First-principles data

Within GGA-PBEsol, SrCd2F6 [P-31m] is found to have a bulk modulus of 60 GPa.
Within GGA-PBEsol, Mo3WC4 [Cm] is found to have a bulk modulus of 217 GPa.
BaZnIn3 [I-4m2] was studied in HISS, where its bulk modulus equals 43 GPa.
Cs2CdSnBr6 [Fm-3m] was studied in BEEF-vdW, where its bulk modulus equals 21 GPa.
Within PBEsol+D3(BJ), CsLi2Sb [R-3m] is found to have a bulk modulus of 19 GPa.
Within GGA-PBEsol, LaFeSi3 [I4mm] is found to have a bulk modulus of 123 GPa.
Within PET-OMAD-S (machine-learned potential), CdHgSTe [Pmm2] is found to have a bulk modulus of 48 GPa.
Within GGA-PBEsol, CoNi3Mn2 [P2/m] (remark: not the ground state) is found to have a bulk modulus of 176 GPa.
Sc2PdAu3 [P4mm] was studied in GGA-PBEsol, where its bulk modulus equals 139 GPa.
YPd2As2 [P-3m1] was studied in PET-OMat-S (machine-learned potential), where its bulk modulus equals 93 GPa.
Rb2Mg2SbBi [P4mm] was studied in PET-OMat-S (machine-learned potential), where its bulk modulus equals 18 GPa.
Within PET-OMat-S (machine-learned potential), SrAu2Sn2 [P21/m] is found to have a bulk modulus of 58 GPa.
Within GGA-PBEsol, MgGa2GeN4 [I-42m] is found to have a bulk modulus of 174 GPa.
Within HSE06, LaYInAl [F-43m] is found to have a bulk modulus of 58 GPa.
InAl2P2As [Imm2] was studied in GGA-PBEsol, where its bulk modulus equals 75 GPa.
Within PET-MAD-S 1.6 (machine-learned potential), Hf2GaC [R-3m] is found to have a bulk modulus of 137 GPa.
CdRh2Al [Fm-3m] was studied in GGA-PBEsol, where its bulk modulus equals 189 GPa.
Au2BrI [P42cm] was studied in HSE06+D3(BJ) (remark: doubtful: it relaxed to a cell whose proportions differ from the given one's by over 8%), where its bulk modulus equals 19 GPa.
Pb4SSe2Te [P2/m] was studied in SevenNet-0 (machine-learned potential), where its bulk modulus equals 42 GPa.
Within PET-OMAD-S (machine-learned potential), Lu3TaN4 [Cmmm] is found to have a bulk modulus of 223 GPa.
Ca3Al2GaSi2TaO14 [C2] was studied in SevenNet-0 (machine-learned potential), where its bulk modulus equals 98 GPa.
SrCaLi2Sn2 [P-3m1] was studied in HSE06, where its bulk modulus equals 32 GPa.
HfSi2GeO8 [Cmm2] was studied in GGA-PBEsol, where its bulk modulus equals 248 GPa.
Within SevenNet-l3i5 (machine-learned potential), MgBi2F8 [C2/m] is found to have a bulk modulus of 61 GPa.